Relaxed structures from a DFT study of Re on Mo's site at the 1/2⟨111⟩ 71° mixed dislocation in Mo (Im-3m)

They can include metastable forms and reference structures, such as a clean host or a free molecule. Learned potentials proposed many of the starting structures, and made any amorphous part.

The defect in the dipole's cell (Mo608Re), relaxed in PBEsol with the first 420 atoms held:
609
Lattice="37.2058 0 -0.4518 1.2365 31.0146 0.4354 0 0 8.1315" pbc="T T T"
Mo 25.064 1.937 -0.149
Mo 32.927 1.933 -0.083
Mo 28.993 4.07 -0.117
Mo 36.82 4.25 -0.085
Mo 21.181 4.267 -0.144
Mo 25.13 6.333 -0.12
Mo 32.86 6.316 -0.112
Mo 17.371 6.608 -0.111
Mo 28.992 8.49 -0.117
Mo 36.648 8.634 -0.127
Mo 21.357 8.67 -0.1
Mo 32.789 10.741 -0.128
Mo 25.204 10.775 -0.101
Mo 21.506 13.174 -0.055
Mo 13.905 9.036 0.001
Mo 17.725 11.089 -0.047
Mo 14.124 13.567 0.037
Mo 17.855 15.637 0.018
Mo 10.41 11.468 0.111
Mo 10.399 15.875 0.106
Mo 6.924 9.01 0.228
Mo 6.688 13.537 0.182
Mo 22.271 30.952 0.219
Mo 3.434 6.584 0.337
Mo 3.089 11.046 0.273
Mo 3.693 2.279 0.429
Mo 7.634 4.643 0.438
Mo 38.205 30.953 0.424
Mo 7.77 0.3 0.521
Mo 15.705 0.194 0.643
Mo 11.747 2.535 0.604
Mo 19.779 2.158 0.719
Mo 15.888 4.507 0.737
Mo 11.963 6.821 0.708
Mo 27.685 1.873 0.775
Mo 35.569 2.031 0.842
Mo 31.592 4.093 0.797
Mo 23.794 4.17 0.767
Mo 27.705 6.286 0.785
Mo 35.445 6.386 0.794
Mo 19.969 6.503 0.786
Mo 31.546 8.502 0.784
Mo 23.896 8.584 0.795
Mo 16.336 8.886 0.841
Mo 27.727 10.72 0.792
Mo 35.31 10.815 0.764
Mo 20.198 10.967 0.831
Mo 23.987 13.062 0.827
Mo 16.582 13.432 0.902
Mo 20.321 15.509 0.894
Mo 5.072 28.987 0.946
Mo 9.275 9.206 1.041
Mo 12.848 11.391 0.952
Mo 9.16 13.642 1.036
Mo 12.898 15.846 0.98
Mo 16.654 17.957 0.961
Mo 9.136 18.08 1.014
Mo 20.443 20.052 0.958
Mo 5.331 20.204 1.024
Mo 12.914 20.298 0.997
Mo 16.745 22.435 0.993
Mo 9.094 22.517 1.004
Mo 20.672 24.516 1.003
Mo 5.196 24.632 0.994
Mo 12.935 24.733 1.003
Mo 16.847 26.849 1.021
Mo 9.049 26.926 0.991
Mo 12.955 29.146 1.013
Mo 5.542 11.198 1.137
Mo 5.418 15.718 1.07
Mo 20.862 28.861 1.069
Mo 24.936 30.825 1.146
Mo 6.079 6.699 1.244
Mo 1.978 8.735 1.219
Mo 1.771 13.242 1.159
Mo 2.253 4.361 1.279
Mo 2.436 0.066 1.365
Mo 6.379 2.417 1.367
Mo 10.411 0.344 1.469
Mo 10.405 4.759 1.465
Mo 18.37 0.067 1.57
Mo 22.428 2.039 1.639
Mo 14.434 2.425 1.569
Mo 30.302 1.872 1.702
Mo 26.396 4.1 1.68
Mo 34.199 4.157 1.712
Mo 18.549 4.379 1.656
Mo 30.28 6.28 1.691
Mo 22.553 6.41 1.687
Mo 14.726 6.717 1.691
Mo 26.442 8.519 1.693
Mo 34.1 8.553 1.686
Mo 18.83 8.77 1.719
Mo 30.258 10.707 1.687
Mo 22.694 10.862 1.719
Mo 15.277 11.234 1.798
Mo 19.039 13.299 1.776
Mo 19.135 17.845 1.843
Mo 11.562 9.219 1.891
Mo 11.65 13.653 1.893
Mo 7.902 15.827 1.942
Mo 15.384 15.757 1.855
Mo 11.649 18.09 1.903
Mo 15.437 20.244 1.889
Mo 7.852 20.278 1.916
Mo 19.283 22.349 1.888
Mo 11.648 22.529 1.905
Mo 7.78 24.703 1.9
Mo 15.511 24.686 1.909
Mo 3.821 26.769 1.873
Mo 19.46 26.752 1.932
Mo 11.648 26.949 1.905
Mo 7.714 29.086 1.871
Mo 15.577 29.082 1.937
Mo 7.973 11.368 1.982
Mo 4.231 13.387 2.03
Mo 0.83 6.478 2.149
Mo 4.482 8.855 2.097
Mo 0.609 10.919 2.105
Mo 1.02 2.149 2.216
Mo 4.919 4.491 2.198
Mo 8.834 6.815 2.218
Mo 5.109 0.192 2.293
Mo 9.07 2.532 2.331
Mo 13.05 0.301 2.416
Mo 17.114 2.289 2.507
Mo 13.177 4.653 2.495
Mo 25.064 1.937 2.562
Mo 32.927 1.933 2.628
Mo 28.993 4.07 2.593
Mo 36.82 4.25 2.625
Mo 21.181 4.267 2.567
Mo 25.13 6.333 2.59
Mo 32.86 6.316 2.599
Mo 17.371 6.608 2.6
Mo 28.992 8.49 2.594
Mo 36.648 8.634 2.584
Mo 21.357 8.67 2.61
Mo 32.789 10.741 2.583
Mo 25.204 10.775 2.61
Mo 13.905 9.036 2.712
Mo 17.725 11.089 2.663
Mo 21.506 13.174 2.656
Mo 14.124 13.567 2.748
Mo 17.855 15.637 2.729
Mo 2.414 28.87 2.735
Mo 10.41 11.467 2.822
Mo 10.399 15.875 2.816
Mo 6.629 18.014 2.839
Mo 14.158 18.044 2.789
Mo 17.947 20.157 2.78
Mo 10.383 20.311 2.812
Mo 6.541 22.465 2.813
Mo 14.199 22.5 2.805
Mo 18.088 24.609 2.811
Mo 10.36 24.739 2.807
Mo 6.441 26.862 2.786
Mo 14.244 26.919 2.819
Mo 10.339 29.147 2.796
Mo 6.924 9.01 2.939
Mo 6.688 13.537 2.893
Mo 18.212 28.98 2.86
Mo 22.271 30.952 2.93
Mo 3.434 6.584 3.047
Mo 3.089 11.046 2.983
Mo 3.693 2.279 3.139
Mo 7.634 4.643 3.148
Mo 38.205 30.953 3.135
Mo 7.77 0.3 3.232
Mo 11.747 2.535 3.315
Mo 15.705 0.194 3.353
Mo 19.779 2.158 3.43
Mo 15.888 4.507 3.448
Mo 11.963 6.821 3.419
Mo 27.685 1.873 3.485
Mo 31.592 4.093 3.508
Mo 23.794 4.17 3.477
Mo 27.705 6.286 3.495
Mo 35.445 6.386 3.505
Mo 19.969 6.503 3.497
Mo 31.546 8.502 3.495
Mo 23.896 8.584 3.505
Mo 27.727 10.72 3.502
Mo 35.31 10.815 3.475
Mo 20.198 10.967 3.542
Mo 23.987 13.062 3.537
Mo 35.569 2.031 3.553
Mo 16.336 8.886 3.552
Mo 16.582 13.432 3.612
Mo 20.321 15.509 3.605
Mo 12.848 11.391 3.662
Mo 9.16 13.642 3.746
Mo 12.898 15.846 3.691
Mo 16.654 17.957 3.672
Mo 9.136 18.08 3.725
Mo 20.443 20.052 3.668
Mo 5.331 20.204 3.735
Mo 12.914 20.298 3.707
Mo 16.745 22.435 3.704
Mo 9.094 22.517 3.714
Mo 20.672 24.516 3.713
Mo 5.196 24.632 3.704
Mo 12.935 24.733 3.714
Mo 16.847 26.849 3.732
Mo 9.049 26.926 3.701
Mo 5.072 28.987 3.657
Mo 12.955 29.146 3.724
Mo 9.274 9.205 3.752
Mo 5.542 11.198 3.848
Mo 5.418 15.718 3.78
Mo 20.862 28.861 3.78
Mo 1.978 8.735 3.929
Mo 1.771 13.242 3.869
Mo 24.936 30.825 3.857
Mo 2.253 4.361 3.99
Mo 6.079 6.699 3.954
Mo 2.436 0.066 4.075
Mo 6.379 2.417 4.078
Mo 10.411 0.344 4.179
Mo 10.405 4.759 4.176
Mo 18.37 0.067 4.28
Mo 22.428 2.039 4.349
Mo 14.434 2.425 4.279
Mo 30.302 1.872 4.413
Mo 26.396 4.1 4.39
Mo 34.199 4.157 4.423
Mo 18.549 4.379 4.367
Mo 30.28 6.28 4.402
Mo 22.553 6.41 4.398
Mo 14.726 6.717 4.402
Mo 26.442 8.519 4.404
Mo 34.1 8.553 4.396
Mo 18.83 8.77 4.429
Mo 30.258 10.707 4.397
Mo 22.694 10.862 4.429
Mo 15.277 11.234 4.509
Mo 19.039 13.299 4.487
Mo 11.562 9.219 4.602
Mo 11.65 13.653 4.603
Mo 15.384 15.757 4.565
Mo 19.135 17.845 4.553
Mo 11.649 18.09 4.613
Mo 15.437 20.244 4.6
Mo 7.852 20.278 4.627
Mo 19.283 22.349 4.599
Mo 11.648 22.529 4.616
Mo 7.78 24.703 4.61
Mo 15.511 24.686 4.619
Mo 3.821 26.769 4.584
Mo 19.46 26.752 4.642
Mo 11.648 26.949 4.616
Mo 7.714 29.086 4.581
Mo 15.577 29.082 4.647
Mo 7.973 11.368 4.693
Mo 4.231 13.387 4.741
Mo 7.902 15.827 4.653
Mo 4.482 8.855 4.808
Mo 0.609 10.919 4.816
Mo 1.02 2.149 4.926
Mo 4.919 4.491 4.909
Mo 0.83 6.478 4.86
Mo 8.834 6.815 4.928
Mo 5.109 0.192 5.004
Mo 9.07 2.532 5.041
Mo 13.05 0.301 5.126
Mo 17.114 2.289 5.218
Mo 13.177 4.653 5.205
Mo 25.064 1.937 5.272
Mo 32.927 1.933 5.338
Mo 28.993 4.07 5.304
Mo 36.82 4.25 5.336
Mo 21.181 4.267 5.277
Mo 25.13 6.333 5.301
Mo 32.86 6.316 5.309
Mo 17.371 6.608 5.31
Mo 28.992 8.49 5.304
Mo 36.648 8.634 5.294
Mo 21.357 8.67 5.321
Mo 32.788 10.741 5.293
Mo 25.204 10.775 5.32
Mo 13.905 9.036 5.422
Mo 17.725 11.089 5.374
Mo 21.506 13.174 5.366
Mo 17.855 15.637 5.439
Mo 2.414 28.87 5.445
Mo 10.41 11.467 5.532
Mo 14.124 13.567 5.459
Mo 10.399 15.875 5.527
Mo 14.158 18.044 5.5
Mo 17.947 20.157 5.49
Mo 10.383 20.311 5.522
Mo 6.541 22.465 5.524
Mo 14.199 22.5 5.516
Mo 18.088 24.609 5.522
Mo 10.36 24.739 5.518
Mo 6.441 26.862 5.497
Mo 14.244 26.919 5.529
Mo 10.339 29.147 5.507
Mo 6.924 9.01 5.649
Mo 6.688 13.537 5.603
Mo 6.629 18.014 5.55
Mo 18.212 28.98 5.57
Mo 22.271 30.952 5.64
Mo 3.089 11.046 5.694
Mo 3.693 2.279 5.85
Mo 3.434 6.584 5.758
Mo 38.205 30.953 5.845
Mo 7.77 0.3 5.942
Mo 7.634 4.642 5.859
Mo 11.747 2.535 6.025
Mo 15.705 0.194 6.064
Mo 19.779 2.158 6.14
Mo 11.963 6.821 6.129
Mo 27.685 1.873 6.196
Mo 31.592 4.093 6.218
Mo 23.794 4.17 6.188
Mo 15.888 4.507 6.158
Mo 27.705 6.286 6.206
Mo 35.445 6.386 6.215
Mo 19.969 6.503 6.207
Mo 31.546 8.502 6.205
Mo 23.896 8.584 6.216
Mo 27.727 10.72 6.213
Mo 35.31 10.815 6.185
Mo 23.987 13.062 6.248
Mo 35.569 2.031 6.263
Mo 16.336 8.886 6.262
Mo 20.198 10.967 6.252
Mo 16.582 13.432 6.323
Mo 20.321 15.509 6.315
Mo 12.848 11.39 6.373
Mo 12.898 15.846 6.401
Mo 16.654 17.957 6.382
Mo 9.136 18.08 6.435
Mo 20.443 20.052 6.379
Mo 5.331 20.204 6.445
Mo 12.914 20.298 6.418
Mo 16.745 22.435 6.415
Mo 9.094 22.517 6.425
Mo 20.672 24.516 6.424
Mo 5.196 24.632 6.415
Mo 12.935 24.733 6.424
Mo 16.847 26.849 6.442
Mo 9.049 26.926 6.412
Mo 5.072 28.987 6.367
Mo 12.955 29.146 6.434
Mo 9.274 9.206 6.463
Mo 9.16 13.642 6.457
Mo 5.418 15.718 6.491
Mo 20.862 28.861 6.49
Mo 1.978 8.735 6.64
Mo 5.542 11.198 6.558
Mo 1.771 13.242 6.58
Mo 24.936 30.826 6.567
Mo 2.253 4.361 6.7
Mo 6.079 6.699 6.665
Mo 2.436 0.066 6.786
Mo 6.379 2.417 6.789
Mo 10.411 0.344 6.89
Mo 10.405 4.758 6.887
Mo 18.37 0.067 6.991
Mo 14.434 2.425 6.99
Mo 30.302 1.872 7.124
Mo 22.428 2.039 7.06
Mo 26.396 4.1 7.101
Mo 34.199 4.157 7.134
Mo 18.549 4.379 7.078
Mo 30.28 6.28 7.113
Mo 22.553 6.41 7.109
Mo 14.726 6.717 7.113
Mo 26.442 8.519 7.115
Mo 34.1 8.553 7.107
Mo 18.83 8.77 7.14
Mo 30.258 10.707 7.108
Mo 22.694 10.862 7.14
Mo 15.277 11.234 7.22
Mo 19.039 13.299 7.198
Mo 11.562 9.219 7.313
Mo 11.65 13.653 7.314
Mo 15.384 15.757 7.276
Mo 19.135 17.845 7.264
Mo 11.649 18.09 7.324
Mo 15.437 20.244 7.311
Mo 7.852 20.278 7.338
Mo 19.283 22.349 7.31
Mo 11.648 22.529 7.327
Mo 7.78 24.703 7.321
Mo 15.511 24.686 7.33
Mo 3.821 26.769 7.295
Mo 11.648 26.949 7.327
Mo 7.714 29.086 7.292
Mo 7.973 11.368 7.404
Mo 7.902 15.827 7.364
Mo 19.46 26.752 7.353
Mo 15.577 29.082 7.358
Mo 4.482 8.855 7.519
Mo 0.609 10.919 7.527
Mo 4.231 13.387 7.452
Mo 1.02 2.149 7.637
Mo 4.919 4.491 7.62
Mo 0.83 6.478 7.571
Mo 8.834 6.815 7.639
Mo 5.109 0.192 7.715
Mo 13.05 0.301 7.837
Mo 9.07 2.532 7.752
Mo 17.114 2.289 7.929
Mo 13.177 4.653 7.916
Mo 14.158 18.044 8.211
Mo 17.947 20.157 8.201
Mo 10.383 20.311 8.233
Mo 6.541 22.465 8.235
Mo 14.199 22.5 8.227
Mo 18.088 24.609 8.233
Mo 10.36 24.739 8.229
Mo 6.441 26.862 8.208
Mo 14.244 26.919 8.24
Mo 2.414 28.87 8.156
Mo 10.339 29.147 8.218
Mo 6.629 18.014 8.261
Mo 18.212 28.98 8.281
Mo 36.503 13.11 -0.17
Mo 32.738 15.191 -0.153
Mo 28.991 12.93 -0.114
Mo 25.257 15.264 -0.066
Mo 21.604 17.721 0.013
Mo 25.367 19.789 -0.009
Mo 21.812 22.249 0.07
Mo 25.906 24.304 0.095
Mo 22.091 26.64 0.132
Mo 2.951 15.58 0.201
Mo 26.205 28.596 0.218
Mo 30.227 26.255 0.317
Mo 30.231 30.674 0.319
Mo 34.258 28.598 0.42
Mo 34.558 24.317 0.546
Mo 35.223 15.298 0.721
Mo 35.104 19.817 0.656
Re 31.394 21.783 0.75
Mo 31.504 12.939 0.775
Mo 27.742 15.174 0.809
Mo 31.482 17.376 0.755
Mo 27.799 19.638 0.838
Mo 24.062 17.589 0.888
Mo 24.307 22.134 0.948
Mo 1.46 22.284 1.023
Mo 24.749 26.514 1.05
Mo 1.181 26.657 0.962
Mo 1.666 17.775 1.083
Mo 28.643 24.206 1.075
Mo 28.892 28.484 1.182
Mo 32.995 26.363 1.343
Mo 32.871 30.717 1.266
Mo 36.946 28.738 1.36
Mo 37.556 19.971 1.519
Mo 37.207 24.436 1.454
Mo 37.692 15.436 1.59
Mo 33.954 17.481 1.607
Mo 33.738 22.006 1.572
Mo 26.483 12.976 1.71
Mo 34.011 13.004 1.661
Mo 30.241 15.145 1.684
Mo 30.234 19.551 1.681
Mo 22.786 15.383 1.771
Mo 26.519 17.457 1.752
Mo 22.918 19.931 1.836
Mo 26.745 21.988 1.788
Mo 3.994 22.384 1.916
Mo 23.267 24.411 1.899
Mo 4.139 17.908 1.96
Mo 27.456 26.37 2.001
Mo 23.525 28.732 1.991
Mo 27.591 30.718 2.082
Mo 31.568 28.481 2.165
Mo 35.531 30.825 2.206
Mo 31.791 24.179 2.262
Mo 35.717 26.524 2.301
Mo 36.17 22.162 2.41
Mo 36.503 13.11 2.541
Mo 36.413 17.63 2.471
Mo 32.674 19.647 2.519
Mo 28.991 12.93 2.597
Mo 32.738 15.192 2.558
Mo 25.257 15.264 2.645
Mo 28.99 17.364 2.61
Mo 29.1 21.809 2.595
Mo 21.604 17.721 2.723
Mo 25.369 19.789 2.701
Mo 2.828 20.1 2.847
Mo 21.811 22.249 2.781
Mo 25.906 24.303 2.807
Mo 2.605 24.541 2.803
Mo 22.091 26.64 2.843
Mo 2.951 15.58 2.912
Mo 26.205 28.596 2.929
Mo 30.229 26.252 3.027
Mo 30.231 30.674 3.029
Mo 34.257 28.596 3.129
Mo 34.557 24.318 3.257
Mo 35.223 15.3 3.431
Mo 35.103 19.818 3.366
Mo 31.504 12.938 3.485
Mo 27.742 15.175 3.52
Mo 31.481 17.377 3.465
Mo 27.8 19.636 3.547
Mo 31.383 21.8 3.455
Mo 24.062 17.589 3.598
Mo 24.307 22.134 3.658
Mo 1.458 22.284 3.735
Mo 1.181 26.657 3.672
Mo 1.666 17.775 3.794
Mo 28.658 24.195 3.78
Mo 24.749 26.514 3.76
Mo 28.892 28.483 3.892
Mo 32.87 30.716 3.977
Mo 32.996 26.366 4.054
Mo 36.946 28.738 4.07
Mo 37.554 19.971 4.23
Mo 37.205 24.435 4.166
Mo 37.691 15.436 4.3
Mo 33.954 17.481 4.318
Mo 33.723 22.002 4.281
Mo 26.483 12.976 4.421
Mo 34.011 13.005 4.371
Mo 30.241 15.146 4.396
Mo 30.236 19.554 4.391
Mo 22.787 15.383 4.481
Mo 26.519 17.457 4.464
Mo 22.918 19.931 4.547
Mo 26.744 21.987 4.495
Mo 3.994 22.384 4.627
Mo 23.267 24.411 4.61
Mo 4.139 17.908 4.67
Mo 27.458 26.368 4.71
Mo 23.526 28.732 4.702
Mo 27.591 30.718 4.793
Mo 31.568 28.482 4.876
Mo 35.53 30.824 4.916
Mo 31.798 24.196 4.984
Mo 35.718 26.524 5.011
Mo 36.159 22.162 5.121
Mo 36.413 17.629 5.181
Mo 32.672 19.648 5.233
Mo 28.991 12.93 5.307
Mo 36.503 13.11 5.251
Mo 32.738 15.191 5.267
Mo 28.993 17.371 5.321
Mo 29.091 21.805 5.313
Mo 25.258 15.264 5.355
Mo 21.604 17.721 5.433
Mo 25.368 19.789 5.412
Mo 21.81 22.249 5.491
Mo 25.908 24.303 5.516
Mo 2.605 24.541 5.514
Mo 2.95 15.58 5.622
Mo 2.827 20.1 5.558
Mo 22.091 26.64 5.553
Mo 26.205 28.596 5.639
Mo 30.229 26.256 5.737
Mo 30.231 30.674 5.74
Mo 34.257 28.595 5.841
Mo 34.553 24.317 5.968
Mo 35.222 15.3 6.141
Mo 35.101 19.817 6.078
Mo 31.504 12.939 6.196
Mo 27.742 15.175 6.23
Mo 31.483 17.379 6.178
Mo 31.376 21.805 6.173
Mo 24.062 17.589 6.309
Mo 27.799 19.638 6.261
Mo 24.308 22.135 6.368
Mo 1.459 22.284 6.445
Mo 1.181 26.657 6.383
Mo 1.666 17.775 6.504
Mo 28.66 24.198 6.49
Mo 24.749 26.514 6.47
Mo 28.892 28.483 6.602
Mo 32.871 30.717 6.687
Mo 33.001 26.37 6.767
Mo 36.946 28.738 6.781
Mo 37.554 19.972 6.94
Mo 37.205 24.435 6.875
Mo 37.692 15.436 7.011
Mo 33.958 17.474 7.028
Mo 33.719 22.004 6.996
Mo 26.483 12.976 7.131
Mo 34.011 13.004 7.081
Mo 30.241 15.146 7.105
Mo 30.233 19.556 7.104
Mo 22.786 15.383 7.191
Mo 26.52 17.457 7.174
Mo 26.741 21.987 7.207
Mo 22.918 19.931 7.257
Mo 3.994 22.384 7.337
Mo 23.267 24.411 7.32
Mo 4.139 17.908 7.381
Mo 27.457 26.371 7.42
Mo 23.526 28.732 7.412
Mo 27.591 30.718 7.503
Mo 31.568 28.482 7.586
Mo 35.53 30.824 7.626
Mo 31.767 24.184 7.702
Mo 35.718 26.525 7.722
Mo 36.163 22.162 7.828
Mo 36.413 17.629 7.892
Mo 32.673 19.65 7.943
Mo 28.992 17.369 8.031
Mo 29.094 21.825 8.029
Mo 2.604 24.541 8.224
Mo 2.827 20.1 8.268
